When the etch step *TiCl2 + HCl(g) → *TiCl2-Cl + H (on 1 O) (HCl splitting its H-Cl bond; once the site has reacted with 2 HCl) on bare anatase TiO₂(001) (1.28 nm² cell) is calculated with r²SCAN+rVV10 (remark: the reference surface relaxed to a lower form; the surface is metastable, as it has a lower form), the qTS(Ti) of the reacting atom (Bader) is 2.24 e, the qTS(O) of the reacting atom (Bader) is -1.15 e, the qTS(Cl) of the reacting atom (Bader) is -0.48 e and the qTS(H) of the reacting atom (Bader) is 0.46 e.

We ran r²SCAN+rVV10 on the etch step SF6(g) → 2 F (each on 1 Ti) + SF4 (on 1 Ti), where the SF4 is held only through its F, with no bond from its S to the surface (SF6 breaking its S-F bond) on adsorbate-free TiC(100) (1.21 nm² cell) and found that its qTS(Ti) of the reacting atom (Bader) is 1.83 e, its qTS(S) of the reacting atom (Bader) is 3.46 e and its qTS(F) of the reacting atom (Bader) is -0.62 e.

When the reaction SiH3* → SiH2* + H* (further dissociation; following SiH3(NiPr2) → SiH3* + NiPr2*; the grafted Si is bonded to no atom of the surface) on clean (100) surface of TiN (1.16 nm² cell) is calculated with r²SCAN+rVV10, the Bader atomic charge Q(Ti) of the reacting atom in the transition-state structure is 1.84 e, the Bader atomic charge Q(Si) of the reacting atom in the transition-state structure is 1.53 e and the Bader atomic charge Q(H) of the reacting atom in the transition-state structure is -0.51 e.